First-principles data

At the PBEsol level, CaPdCu (space group Imma) shows a resistivity ρ at 300 K of 7.8 μΩ·cm.